First-principles data

According to PBEsol+D3(BJ), Ba2SnGe (Amm2) has a formation enthalpy of -0.7 eV atom⁻¹.
According to RPA@r2SCAN, CuInGe2O6 (R3) has a formation enthalpy of -1.5 eV atom⁻¹.
At the BLYP level, LaPtAl$_{3}$ (I4mm) shows a formation enthalpy of -1.0 eV atom⁻¹.
At the r²SCAN level, Pt$_{5}$Zn$_{3}$ (R-3m) shows a formation enthalpy of -0.4 eV atom⁻¹.
According to r2SCAN+D3(BJ)-ATM, Ag$_{2}$LiRhH$_{6}$ (Fm-3m) has a formation enthalpy of 0.0 eV atom⁻¹.
At the GGA-PBEsol level, Sn2SiGe4C (Cm) shows a formation enthalpy of 0.3 eV atom⁻¹.
According to PET-OMAD-S (machine-learned potential), AlB2-type ScB2 (P6/mmm) has a formation enthalpy of -0.9 eV atom⁻¹. As measured, ScB2 (P6/mmm) has a formation enthalpy of -63.3 kcal/mol (298 K).
According to GGA-PBEsol, TiNbCN (P4mm) has a formation enthalpy of -1.2 eV atom⁻¹.
According to HSE, TiPtAuAg (I-4m2) has a formation enthalpy of -0.4 eV atom⁻¹.
At the r²SCAN level, SnWS$_{2}$Te$_{2}$ (P3m1) (remark: doubtful: it includes the strain energy of another functional's geometry) shows a formation enthalpy of -0.2 eV atom⁻¹.
According to HSE, TaNbWZn (I4/mmm) has a formation enthalpy of 0.0 eV atom⁻¹.
According to WC, ZrV$_{5}$C$_{6}$ (P4/mmm) (remark: doubtful: it includes the strain energy of another functional's geometry) has a formation enthalpy of -0.5 eV atom⁻¹.
At the GGA-PBEsol level, AgCuGa (P-6m2) shows a formation enthalpy of 0.0 eV atom⁻¹.
At the r²SCAN level, In$_{5}$P$_{2}$N$_{2}$Sb (Cm) shows a formation enthalpy of -0.1 eV atom⁻¹.
At the r²SCAN level, CaLaPd (Cmcm) shows a formation enthalpy of -0.6 eV atom⁻¹.
At the HSE level, CuAuSn (I4/mmm) shows a formation enthalpy of -0.1 eV atom⁻¹.
At the LDA level, Ba2CuO2Br (R-3m) (remark: doubtful: it includes the strain energy of another functional's geometry) shows a formation enthalpy of -2.2 eV atom⁻¹.
According to HSE, ScAlN$_{2}$ (C2/m) has a formation enthalpy of -1.6 eV atom⁻¹.
According to r2SCAN+D3(BJ)-ATM, La$_{2}$Ti$_{2}$O$_{7}$ (C2/m) has a formation enthalpy of -3.6 eV atom⁻¹.
At the r2SCAN+D3(BJ) level, Hf$_{2}$SnS$_{4}$Se$_{2}$ (Cm) shows a formation enthalpy of -1.3 eV atom⁻¹.
At the rVV10 level, La2Te2S (R-3m) shows a formation enthalpy of -1.6 eV atom⁻¹.
According to PET-OMat-S (machine-learned potential), CrMoNi10 (I4/mmm) has a formation enthalpy of 0.0 eV atom⁻¹.
According to r²SCAN, Pd$_{7}$PtIn$_{4}$ (P-1) has a formation enthalpy of -0.6 eV atom⁻¹.
According to PET-OMat-S (machine-learned potential), Y$_{3}$NiAl$_{3}$Ge$_{2}$ (P-62m) has a formation enthalpy of -0.8 eV atom⁻¹.